First-principles data

Task: estimate the r2SCAN result for Cu4Te2SeS (space group I-42m).
Answer: volume 21.5 Å^3/atom

Task: estimate the r2SCAN+rVV10 result for Fr2KHoCl6 (space group Fm-3m).
Answer: volume 34.0 Å^3/atom